First-principles data

With HSE06-D3(BJ)//r²SCAN+rVV10, we obtain for the etch step (*Si)3Si• + Br2(g) → (*Si)3SiBr + Br(g) (the dangling bond taking Br from Br2) on Si(111), with one H on each top Si atom (1.15 nm² cell) (remark: not checked against measurements; its electronic state is in doubt; without the halogen atom's spin-orbit coupling) a reaction energy (from the separated reactants to the adsorbed products, before desorption) of -1.99 eV.

Calculations on bond scission in CCHCHCCHC* giving CCHCHC* and CHC* on C49-TiSi2(021) terminated by Si atoms (lattice constants a < c < b) with optB88-vdW//rev-vdW-DF2 (remark: not checked against measurements) yield a reaction energy (each species adsorbed separately) of 0.41 eV.

With optB88-vdW//rev-vdW-DF2, we obtain for Mo(OH)* + H* -> Mo* + H2O* on molybdenum(321) (remark: this method puts whole depositions too far uphill) a reaction energy (each species adsorbed separately) of 1.54 eV.

With r²SCAN+rVV10, we obtain for the etch step (*N)2SiF2 + HF(g) + NH3(g) → (*N)SiF3 + *NH + NH3(g) (HF breaking the Si-N back bond, with NH3 as the proton's relay; once the site has reacted with 1 HF) on (10-10) surface of β-Si3N4 with 4.5 NH2 nm⁻² and 4.5 NH nm⁻² (surface unit cell of 1.32 nm²) (remark: not checked against measurements; other bonds change too) a reaction energy (from the separated reactants to the separated products, at the best site found) of -1.26 eV.

Calculations on the reaction O-[C3H9Si]* + SiH2(NEt2)2 → O-SiH2(NEt2)* + [C3H9Si]NEt2 (SiH2(NEt2)2 = bis(diethylamino)silane) at a full inhibitor layer of (dimethylamino)trimethylsilane (bound by SiMe3(NMe2) + H* → SiC3H9* + C2H7N; 2.8 per nm²), less one molecule per cell, on amorphous SiO2 with 4.1 OH per nm² (1.45 nm² cell) with rev-vdW-DF2//r²SCAN+rVV10 (remark: not checked against measurements; one patch of a glass that a learned potential made; the slab has a lower form) yield a reaction energy (from the separated reactants to the adsorbed products) of 0.37 eV and a reaction energy (from the separated reactants to the separated products) of 0.10 eV.

With RPBE//rev-vdW-DF2, we obtain for the reaction RuF4* → RuF3* + F* on Al-terminated RuAl(100) precovered with 11.2 F per nm² (1.07 nm² surface supercell) (remark: this method puts whole depositions too far uphill; the surface itself rearranges; the layer rearranges into a higher form than its reference, and a lower one may exist) a reaction energy (each species adsorbed separately) of 0.10 eV.

Calculations on CCHCHC(C)C* → CCHCHCC* + C* on Ir(211) with rev-vdW-DF2 (remark: not checked against measurements) yield a reaction energy (each species adsorbed separately) of -0.13 eV.

With rev-vdW-DF2 on r²SCAN+rVV10 geometries, we obtain for the reaction Si-O + H2O → Si-OH + H-O of one molecule with one Si-O bond in FSG (SiOF) with 7 at.% F (modeled as Si36F8O68) (on average for 3 bonds taken as representative) (remark: the same calculation in r2SCAN+rVV10 missed its lab check on reaction energies; the glass is a bond-switching model) a reaction energy (from the free gas and the empty glass, negative if favourable) of 0.39 eV.

Calculations on the loss of one F atom from adsorbed PF2 to the Rh(111) surface, leaving PF* and F* with r²SCAN+rVV10//rev-vdW-DF2 (remark: not checked against measurements; the slab's lower magnetic state isn't used) yield a reaction energy (each species adsorbed separately) of 0.25 eV.

Calculations on the loss of one H atom from adsorbed NH2 to the Ru(0001) surface, leaving NH* and H* with optB88-vdW//rev-vdW-DF2 (remark: not checked against measurements) yield a reaction energy (each species adsorbed separately) of -0.62 eV.

Calculations on the reaction MoCl5 → MoCl4* + Cl* at a full inhibitor layer of isopropanol (bound by iPrOH + OH* → C3H7O* + H2O; 3.6 per nm²), less one molecule per cell, on amorphous Al2O3 with 7.2 OH per nm² (1.11 nm² cell) with HSE06-D3(BJ)//r²SCAN+rVV10 (remark: not checked against measurements; a product has no bond to the surface, and might desorb; a surface atom is drawn up, over an unknown barrier; one patch of a glass that a learned potential made; other bonds change too; the slab has a lower form) yield a reaction energy (from the separated reactants to the adsorbed products) of -2.15 eV.

Calculations on the step Co(c-CCHCHCHCH)(CO)2(ad) → Co(CO)2(ad) + c-CCHCHCHCH(ad) at the Al/Co-terminated (110) face of CoAl with r²SCAN+rVV10//rev-vdW-DF2 (remark: this method puts whole depositions too far uphill; the energy of spin polarization is rev-vdW-DF2's; the slab's lower magnetic state isn't used) yield a reaction energy (each species adsorbed separately) of 0.92 eV.

With r²SCAN+rVV10//rev-vdW-DF2, we obtain for SiCl3I(a) → SiCl2I(a) + Cl(a) on the Si-terminated (111) face of NiSi2 (remark: not checked against measurements) a reaction energy (each species adsorbed separately) of -1.22 eV.

With r²SCAN+rVV10//rev-vdW-DF2, we obtain for oxygen transfer from adsorbed MoOCl to the Si-terminated (10-11) surface of hexagonal MoSi2 to form adsorbed MoCl (remark: this method puts whole depositions too far uphill) a reaction energy (each species adsorbed separately) of -0.23 eV.

Calculations on the reaction NH2* + H* → NH3(g) (recombinative desorption) at two neighbouring top atoms (In-NH2 and Ga-H) on otherwise H-covered GaN(0001) (H on three top atoms in four, 1.05 nm² cell) with HSE06-D3(BJ)//r²SCAN+rVV10 (remark: not checked against measurements; the surface rearranged as it relaxed) yield a reaction energy (to the separated products) of 2.15 eV, a reaction energy (to the adsorbed products, before desorption) of 0.25 eV and a desorption energy of the gaseous product of 1.91 eV.

With PBE0-D3(BJ) on r²SCAN+rVV10 geometries, we obtain for the reaction Si-CH3 + H2 → Si-H + CH4 of one molecule with one Si-CH3 bond in porous carbon-doped oxide (SiCOH) with a methyl-to-silicon ratio of 2:3 (Si27C18O45H54 supercell) (on average for 3 bonds taken as representative) (remark: the same calculation in r2SCAN+rVV10 missed its lab check on reaction energies; the glass is a bond-switching model) a reaction energy (from the free gas and the empty glass, with the by-product removed to the gas, negative if favourable) of -0.04 eV.

Calculations on the reaction MoCl5 → MoCl4* + Cl* at a full inhibitor layer of hexanethiol (bound by HexSH → C6H13S* + ½ H2; 5.6 per nm²) on clean TiN (100) facet (1.78 nm² surface unit cell) with r²SCAN+rVV10 (remark: not checked against measurements; other bonds change too; the inhibitors move aside, over an unknown barrier) yield a reaction energy (from the separated reactants to the adsorbed products) of -0.08 eV.

With RPBE//rev-vdW-DF2, we obtain for the elementary step Mo(HBr)N* → MoN* + HBr* on the Mo/N termination of β-Mo2N(001) (remark: this method puts whole depositions too far uphill) a reaction energy (each species adsorbed separately) of 0.37 eV.

With optB88-vdW//rev-vdW-DF2, we obtain for Pt(CH3)* + O* -> Pt(CH2)* + OH* on Pt (111) (remark: this method puts whole depositions too far uphill) a reaction energy (each species adsorbed separately) of 0.08 eV.

With RPBE//r²SCAN+rVV10, we obtain for the etch step (*Si)SiH3 + H(g) → *Si• + SiH4(g) (H• breaking the last Si-Si back bond; once the site has reacted with 2 H2) on (2×1) Si0.5Ge0.5(100) with one hydrogen atom chemisorbed on each atom of the surface dimers (at a site with one Si that starts bonded to H at 1.48, H at 1.49, H at 1.49 and Si at 2.35 Å, whose 2.35 Å bond breaks, 1.22 nm² cell) (remark: not checked against measurements; may include the relief of strain in an etched pit; one random arrangement of the alloy) a reaction energy (from the separated reactants to the separated products) of -1.86 eV, a reaction energy (from the separated reactants to the adsorbed products, before desorption) of -1.69 eV and a desorption energy of the gaseous product of -0.17 eV.

Calculations on the decomposition of adsorbed SiH to H and Si adatoms over silicon-terminated IrSi(011) (lattice constants ordered b < a < c) with r²SCAN+rVV10//rev-vdW-DF2 (remark: not checked against measurements) yield a reaction energy (each species adsorbed separately) of -0.16 eV.

Calculations on the reaction Si-CH3 + H2 → Si-H + CH4 of one molecule with one Si-CH3 bond in hydrogenated amorphous silicon-carbon alloy (a-SiC:H) with 42 at.% H (model composition Si40C44H60) (lowest obtained in a survey of bonds of the same type) with rev-vdW-DF2 on r²SCAN+rVV10 geometries (remark: the same calculation in r2SCAN+rVV10 missed its lab check on reaction energies; the glass is a bond-switching model) yield a reaction energy (from the free gas and the empty glass, with the by-product removed to the gas, negative if favourable) of -0.51 eV.

Calculations on the etch step *WO2 + *O → WO3(g) (the W is an adatom, and takes O from the terrace) on W(110) with 3.5×10¹⁴ O/cm² on its terrace (surface unit cell of 1.13 nm²) with rev-vdW-DF2//r²SCAN+rVV10 (remark: not checked against measurements) yield a reaction energy (to the separated products) of 6.49 eV, a reaction energy (to the adsorbed products, before desorption) of 0.58 eV and a desorption energy of the gaseous product of 5.91 eV.

With optB88-vdW//rev-vdW-DF2, we obtain for C2H6* → 2 CH3* on Cu(111) (remark: not checked against measurements) a reaction energy (each species adsorbed separately) of 1.27 eV.

With RPBE//rev-vdW-DF2, we obtain for the reaction Ni(tmeda)(CH3)Cl* → Ni(tmeda)Cl* + CH3* on Al/Ni-terminated NiAl(110) (tmeda: tetramethylethylenediamine) (remark: this method puts whole depositions too far uphill; a bond is so stretched that an adsorbate may be little more than its pieces) a reaction energy (each species adsorbed separately) of -0.35 eV.

Calculations on the reaction Ru(EtCp)* + H* → Ru* + EtCpH* on Ru/Si-terminated CsCl-type RuSi(110) (EtCpH: 1-ethylcyclopentadiene) with RPBE//rev-vdW-DF2 (remark: this method puts whole depositions too far uphill) yield a reaction energy (each species adsorbed separately) of 1.85 eV.

Calculations on the reaction Ta(CH3C(CH2)(CH3)N)(N(CH3)2)3* → Ta(N(CH3)2)3* + CH3C(CH2)(CH3)N* on Al-terminated Al3Ta(110) with r²SCAN+rVV10//rev-vdW-DF2 (remark: this method puts whole depositions too far uphill) yield a reaction energy (each species adsorbed separately) of 0.67 eV.

Calculations on the reaction SiCl2CH3* → SiClCH3* + Cl* on Co/Si-terminated CoSi(100) with rev-vdW-DF2 (remark: not checked against measurements) yield a reaction energy (each species adsorbed separately) of 0.03 eV.

Calculations on the loss of one H atom from adsorbed SiHCl to the Co/Si-terminated CoSi2(110) surface, leaving SiCl* and H* with optB88-vdW//rev-vdW-DF2 (remark: not checked against measurements) yield a reaction energy (each species adsorbed separately) of -0.30 eV.